DFT results

When the Si vacancy on Si-terminated C49 HfSi2(021) (top atoms shifted to the lowest form found in the cut's own cell) is calculated with PBEsol (remark: the same calculation in r2SCAN missed its lab check on pure metals' adatoms), the migration barrier parallel to [100] is 0.40 eV and the diffusion activation energy parallel to [100], including the defect formation energy, for the stoichiometric crystal at 300 °C is 1.22 eV.
When interstitial hydrogen diffusion in diamond-cubic Ge (path: the lowest for long-range travel, charge +1) is calculated with r2SCAN, the migration barrier is 0.59 eV.
When a single Ta atom adsorbed on the (11-20) surface (Si/Ta termination) of C40-structured TaSi<sub>2</sub> (bulk-terminated, minimum-surface-energy termination) is calculated with RPBE (remark: the same calculation in r2SCAN missed its lab check on pure metals' adatoms; a lower path may exist; this ideal face wouldn't be stable in equilibrium), the migration barrier parallel to [001] is 3.27 eV, the diffusion activation energy parallel to [001], including the defect formation energy, for the stoichiometric crystal at 300 °C is 4.29 eV, the saddle-point energy for migration along [001] relative to the path's lowest metastable state is 2.58 eV, the energy barrier to migration at right angles to [001] is 2.79 eV, the ΔE<sub>f</sub> + ΔE<sub>m</sub> for diffusive transport perpendicular to [001], stoichiometric crystal at 300 °C is 3.81 eV and the migration energy perpendicular to [001] referenced to the lowest metastable state on the path is 1.50 eV.
We ran PBEsol on r2SCAN geometries on Ni migration by the interstitial mechanism in WSi2 in I4/mmm (remark: not checked against measurements; a lower path may be missing) and found that its migration barrier within the (001) plane is 3.91 eV and its upper bound on the migration barrier for three-dimensional diffusion is 4.05 eV.